DFT (r2SCAN) run on CaAcZn2 [Fm-3m] finished: colour CIELAB (L*) = 83, colour CIELAB (a*) = 0.00, colour CIELAB (b*) = -8, colour CIELAB (C*) = 8
DFT (r2SCAN) run on Sc3Te [P4/mmm] finished: colour CIELAB (L*) = 68, colour CIELAB (a*) = 1, colour CIELAB (b*) = 0.00, colour CIELAB (C*) = 2
DFT (r2SCAN) run on YNi4Cu [P-6m2] finished: colour CIELAB (L*) = 83, colour CIELAB (a*) = 0.00, colour CIELAB (b*) = 5, colour CIELAB (C*) = 5
DFT (r2SCAN) run on Y2NiPdC [P4/mmm] finished: colour CIELAB (L*) = 74, colour CIELAB (a*) = 4, colour CIELAB (b*) = 2, colour CIELAB (C*) = 4
DFT (r2SCAN) run on YCo3Si2 [Imma] finished: colour CIELAB (L*) = 75, colour CIELAB (a*) = 3, colour CIELAB (b*) = 5, colour CIELAB (C*) = 6
DFT (r2SCAN) run on ScRh5Zn4 [P4/mmm] finished: colour CIELAB (L*) = 76, colour CIELAB (a*) = -1, colour CIELAB (b*) = 3, colour CIELAB (C*) = 3
DFT (r2SCAN) run on LaAu4Al8Si [P4mm] finished: colour CIELAB (L*) = 72, colour CIELAB (a*) = 1, colour CIELAB (b*) = -5, colour CIELAB (C*) = 5
DFT (r2SCAN) run on PtIn5 [P21/m] finished: colour CIELAB (L*) = 90, colour CIELAB (a*) = 0.00, colour CIELAB (b*) = 1, colour CIELAB (C*) = 1
DFT (r2SCAN) run on BaPd3P2 [C2/m] finished: colour CIELAB (L*) = 72, colour CIELAB (a*) = 5, colour CIELAB (b*) = 5, colour CIELAB (C*) = 6
DFT (r2SCAN) run on PtGa3 [Cmcm] finished: colour CIELAB (L*) = 82, colour CIELAB (a*) = 1, colour CIELAB (b*) = -2, colour CIELAB (C*) = 2
DFT (r2SCAN) run on Fe5Co2 [R-3m] finished: colour CIELAB (L*) = 77, colour CIELAB (a*) = 1, colour CIELAB (b*) = 1, colour CIELAB (C*) = 1
DFT (r2SCAN) run on CsTe2O6 [Fd-3m] finished: colour CIELAB (L*) = 31, colour CIELAB (a*) = 50, colour CIELAB (b*) = 16, colour CIELAB (C*) = 52
DFT (r2SCAN) run on La6Ga5Al [Immm] finished: colour CIELAB (L*) = 83, colour CIELAB (a*) = -5, colour CIELAB (b*) = -1, colour CIELAB (C*) = 5
DFT (r2SCAN) run on YCu3Ga2 [P63/mmc] finished: colour CIELAB (L*) = 82, colour CIELAB (a*) = -2, colour CIELAB (b*) = 18, colour CIELAB (C*) = 18
DFT (r2SCAN) run on WRh3Ir2 [Pmmn] finished: colour CIELAB (L*) = 85, colour CIELAB (a*) = 0.00, colour CIELAB (b*) = 1, colour CIELAB (C*) = 1
DFT (r2SCAN) run on Y2CoRh [P4/mmm] finished: colour CIELAB (L*) = 74, colour CIELAB (a*) = 1, colour CIELAB (b*) = -1, colour CIELAB (C*) = 1
DFT (r2SCAN) run on CaMg [Pm-3m] finished: colour CIELAB (L*) = 81, colour CIELAB (a*) = 0.00, colour CIELAB (b*) = 0.00, colour CIELAB (C*) = 0.00
DFT (r2SCAN) run on Hf2GaAs3 [P-4m2] finished: colour CIELAB (L*) = 70, colour CIELAB (a*) = 2, colour CIELAB (b*) = -5, colour CIELAB (C*) = 6
DFT (r2SCAN) run on Nb6OsPt [Pm-3] finished: colour CIELAB (L*) = 85, colour CIELAB (a*) = -1, colour CIELAB (b*) = 3, colour CIELAB (C*) = 3
DFT (r2SCAN) run on Ag9Zn2In [P4/mmm] finished: colour CIELAB (L*) = 93, colour CIELAB (a*) = -2, colour CIELAB (b*) = 5, colour CIELAB (C*) = 5
DFT (r2SCAN) run on NiCu5Al2 [Pbam] finished: colour CIELAB (L*) = 80, colour CIELAB (a*) = 7, colour CIELAB (b*) = 9, colour CIELAB (C*) = 11
DFT (r2SCAN) run on LaAuIn5 [P4/mmm] finished: colour CIELAB (L*) = 86, colour CIELAB (a*) = 3, colour CIELAB (b*) = 2, colour CIELAB (C*) = 3
DFT (r2SCAN) run on SrRu4B4 [P42/n] finished: colour CIELAB (L*) = 75, colour CIELAB (a*) = 0.00, colour CIELAB (b*) = 0.00, colour CIELAB (C*) = 0.00
DFT (r2SCAN) run on ScZrAl2 [P4/mmm] finished: colour CIELAB (L*) = 76, colour CIELAB (a*) = -1, colour CIELAB (b*) = 2, colour CIELAB (C*) = 2